Simulation summary

MgV5Ru6(001) [#71] (18.9 Å film) was studied in DFT-HSE06 (remark: doubtful: it includes the strain energy of another functional's geometry), where its surface energy equals 2.87 J m-2.
Within r²SCAN+rVV10, a Pt-on-Ni substitution in L12 trinickel silicide (1 in 24) (remark: doubtful: it includes the strain energy of another functional's geometry) is found to have a substitution energy E_sub of 0.16 eV.
Within BEEF-vdW, Ni substituting for Pd (site 3 of 3) in HfPd3Te7Se [P3m1] (1 in 9) is found to have an average DOS within approximately ±0.4 eV of the Fermi level of 0.455 states/eV per atom.
Within DFT-PBEsol, Si substituting for Ga in ScAuGa [P-6m2] (1 in 12) (remark: doubtful) is found to have an average DOS within approximately ±0.4 eV of the Fermi level of 0.522 states/eV per atom.
Zn2CdTe3(100) [#36] (13.1 Å film) was studied in HISS, where its calculated minimum direct band gap equals 2.860 eV.
In2SbBi(110) [#122] (7.0 Å film) was studied in DFT-r2SCAN, where its surface energy equals 0.40 J m-2.
Neutral N at an interstitial site in W8Mo [#139] (27-atom cell) was studied in HSEsol, where its average DOS within approximately ±0.4 eV of the Fermi level equals 0.411 states/eV per atom.
An Au-on-Ag substitution in silver tricyanomethanide [#46] (1 in 6) was studied in r²SCAN+D3(BJ) (remark: doubtful: the result may have an error that comes from the set-up or the analysis), where its average distance from the dopant site to its 3 nearest neighbors equals 2.294 Å.
Within DFT-PBEsol, a Mg-on-Li substitution (10-fold site) in Li4OBr2 [#139] (1 in 36) (remark: doubtful: the moment doesn't fit the electron count, so bands are partly filled on this k-mesh) is found to have a total spin moment per cell of 0.750 μB and a largest on-site spin moment of 0.051 μB.
CaHf4S8 [#166] was studied in optB88-vdW, where its average DOS within approximately ±0.4 eV of the Fermi level equals 0.327 states/eV per atom.
Within PET-OMat-S (machine-learned potential), BaRhIrSn2 [#119] is found to have a second-order elastic constant C44 of 33.83 GPa, a Poisson's ratio from the Hill-averaged bulk and shear moduli of 0.290, a polycrystalline P-wave velocity of 3.260 km s⁻¹, a transverse wave speed cT in a polycrystalline solid of 1.773 km s⁻¹ and a Debye temperature (elastic) of 202.1 K.
SrCaSO [#109] was studied in DFT-HSE06, where its atomic volume equals 20.7 A^3/atom.
Within TM, ZrAg2(100) [#139] (3.5 Å film) (remark: doubtful: it includes the strain energy of another functional's geometry) is found to have a surface energy of 1.91 J m-2.
Hf3SnO8 [P-43m] was studied in DFT-r2SCAN, where its compression modulus equals 246 GPa.
Within DFT-HSE06, a neutral O vacancy defect (4-fold site) in orthorhombic calcium ferrate(IV) (40-atom cell, from the pure elements) (remark: doubtful: it includes the strain energy of another functional's geometry) is found to have a formation energy of 0.03 eV.
Within r²SCAN+SOC, a C-on-N substitution (next to 3 Al and 1 Mo) in MoAlN2 [#156] (25% C) is found to have an average DOS within approximately ±0.4 eV of the Fermi level of 0.420 states/eV per atom.
Within r²SCAN+SOC, Y2Pt6Si(0001) [#166] (5.8 Å film) (remark: doubtful: it includes the strain energy of another functional's geometry) is found to have a surface energy of 1.08 J m-2.
Within MACE-MPA-0+D3(BJ) (machine-learned potential), KLiMgO2 [#12] is found to have an atomic volume of 13.0 A^3/atom.
A neutral Ge vacancy defect (site 1 of 4) in Sn3Ge4Si5 [#1] (24-atom cell) was studied in rev-vdW-DF2, where its average DOS within approximately ±0.4 eV of the Fermi level equals 0.188 states/eV per atom.
Within SevenNet-0 (machine-learned potential), a neutral Co vacancy defect in Co2Pt [#139] (27-atom cell, Pt-rich) is found to have a formation energy of 0.69 eV.
Within r²SCAN+SOC, La2Rh3Zn [#166] is found to have an average DOS within approximately ±0.4 eV of the Fermi level of 0.447 states/eV per atom.
Sr2Ir(110) [#225] (12.6 Å film) was studied in DFT-HSE06, where its calculated band-gap energy equals 0.00 eV.
Within DFT-HSE06, a Ba-on-Sr substitution in strontium lutetium oxide [#70] (1 in 4) is found to have a calculated widest DOS gap near the Fermi level EF of 4.708 eV and a calculated gap between the highest occupied and lowest unoccupied levels of 4.708 eV.
strontium molybdate [#14] was studied in MS-B86bl (remark: doubtful: it includes the strain energy of another functional's geometry), where its formation energy per atom equals -2.42 eV atom⁻¹. In the lab, SrMoO4 (I41/a) shows a formation enthalpy of -370 kcal/mol (298 K).
InGa2Al2B3P8 [P2] was studied in MACE-MPA-0 (machine-learned potential), where its atomic volume equals 17.7 A^3/atom.
Within v2-sregTM, zinc indium selenide [#111] is found to have a hole effective mass (harmonic mean over directions) of 0.332 m₀.
Within DFT-PBEsol, a Sc-on-Cd substitution in Cu2CdGeTe4 [#121] (1 in 4) is found to have a calculated gap between the highest occupied and lowest unoccupied levels of 0.000 eV.
CaMgAgAu4 [I-4m2] was studied in DFT-r2SCAN, where its atomic volume equals 19.4 A^3/atom.
A Pb-on-Sn substitution (6-fold site) in AgIn3Sn2S8 [#160] (1 in 4) was studied in HISS, where its average DOS within approximately ±0.4 eV of the Fermi level equals 0.005 states/eV per atom.
A Cu-on-Zn substitution (site 1 of 3) in ordered Cd0.625Zn0.375Se0.75Te0.25 [#160] (1 in 9) was studied in DFT-r2SCAN, where its substitution energy E_sub equals 1.42 eV.
Ni2GaS3(010) [#9] (10.8 Å film) was studied in DFT-r2SCAN, where its vacuum work function equals 5.52 eV.
Within AM05, neutral Cu at an interstitial site in MgHgZn4Te6 [#8] (36-atom cell, from the pure elements) (remark: doubtful: it includes the strain energy of another functional's geometry) is found to have a formation energy of 2.08 eV.